| Compound | Symmetry | System | Theory | Remark | Result | experiment |
|---|---|---|---|---|---|---|
| YScN2 | C2/m | (010) surface, 6.6 Å film | DFT-LDA | - | electron affinity 2.14 eV | - |
| Au3CuBi2In2Sn | P3m1 | - | revTPSS | - | calculated band-gap energy 0.00 eV | - |
| monoclinic KO3Cl | - | (010) slab, 8.4 Å film | PBE0@PBE | - | ionization potential (IP) 8.09 eV | - |
| Li2CaSi | P4/mmm | - | DFT (PBE) | - | average v_F 3.682 10⁵ m/s | - |
| In6AsP2Sb3 | P31m | - | PBE0 | doubtful: it includes the strain energy of another functional's geometry | enthalpy of mixing ΔH_mix from the P3m1 end members In2PSb and In2AsSb -1.047 meV/atom | - |
| GaB2N3 | Imm2 | (100) slab, 4.1 Å film | HSE06@PBE | - | calculated band-gap energy 2.28 eV | - |
| RbFe2As2 | I4/mmm | (101) surface, 3.6 Å film | DFT (PBE) | - | DOS within ~0.2 eV of E_F 0.655 states/eV per atom; spin polarization ratio near the Fermi energy -72.83 %; largest atomic spin magnetic moment 2.284 Bohr magnetons | - |
| HfGeO4 | I41/a | Nb substituting for Hf, 1 in 4 | PET-OMat-S (machine-learned potential) | - | substitutional energy 3.88 eV | - |
| HfMoSe3Te | P3m1 | neutral tellurium-on-molybdenum antisite, 24-atom cell | rev-vdW-DF2 | - | DOS within ~0.4 eV of E_F 0.586 states/eV per atom | - |
| NiFe | - | (101) film, about 10 Å thick ({111} on the underlying cubic axes), with Ru for the outermost Fe | DFT (PBEsol) | - | average nearest-neighbor distance 2.466 angstrom; z_max − z_min of the atomic positions 8.207 angstrom; substituent–host nearest-neighbor distance in the film 2.473 angstrom | - |
| R-Nb2O5 | C2/m | - | HSE06@PBE | - | calculated band-gap energy 4.28 eV | Nb2O5 (amorphous): band gap = 3.4 eV |
| Rb3PtO2 | P4_2/mnm | - | DFT (PBE) | - | unit-cell parameter a 6.501 angstrom; cell length c 7.508 angstrom; density 5.061 g/cm³; average nearest-neighbor distance 2.411 angstrom; shortest interatomic contact 1.945 angstrom | - |